Within DFT (r2SCAN), a Ga atom (bonded to 4 O; 3.97 Å from the defect) at interstitial H (charge -1; as a hydroxyl; nearest metals Ga at 2.6 Å, Ga at 2.6 Å, Ga at 2.8 Å, Ga at 2.9 Å and Ga at 3.1 Å) in glassy Ga2O3 (remark: such values missed their lab check; a learned potential made the glass; metals trap two of the electrons, and in HSE06 such forms are almost never as stable as charge +1; includes a lasting rearrangement of the glass) is found to have a quadrupole interaction constant C_Q of the ⁷¹Ga nucleus of 26.9 MHz and a quadrupolar asymmetry parameter ηQ of 0.49.
Within DFT (r2SCAN), a Ga atom (bonded to 4 O at 1.84 to 1.87 Å) in amorphous In-Ga-Zn oxide (In:Ga:Zn = 2:1:1) (defect-free, quenched sample 7) (remark: such values missed their lab check; a learned potential made the glass) is found to have a quadrupole interaction constant C_Q of the ⁷¹Ga nucleus of 6.1 MHz and a quadrupolar asymmetry parameter ηQ of 0.56.
Within DFT (r2SCAN), a Ga atom (bonded to 5 O; 3.83 Å from the defect) at interstitial H (charge -1; as a hydroxyl; nearest metals Ga at 2.4 Å, In at 2.4 Å, Ga at 2.6 Å, Ga at 2.7 Å and Ga at 3.3 Å) in amorphous indium gallium zinc oxide with an atomic ratio of In:Ga:Zn = 1:4:1 (remark: such values missed their lab check; a learned potential made the glass; metals trap two of the electrons, and in HSE06 such forms are almost never as stable as charge +1; includes a lasting rearrangement of the glass) is found to have a quadrupole interaction constant C_Q of the ⁷¹Ga nucleus of 23.0 MHz and a quadrupolar asymmetry parameter ηQ of 0.49.
Within HSE06 on r²SCAN geometries, a Ga atom (bonded to 5 O; 3.89 Å from the defect) at an O vacancy holding one H (charge +1; as H on metal; the missing O was bonded to 2 In and 1 Zn; nearest metals In at 2.1 Å, In at 2.1 Å, Zn at 2.3 Å, Ga at 2.9 Å and Zn at 3.1 Å) in glassy InGaZnO4 (remark: such values missed their lab check; a learned potential made the glass; the structure isn't a minimum in HSE06) is found to have a quadrupole interaction constant C_Q of the ⁷¹Ga nucleus of 14.6 MHz.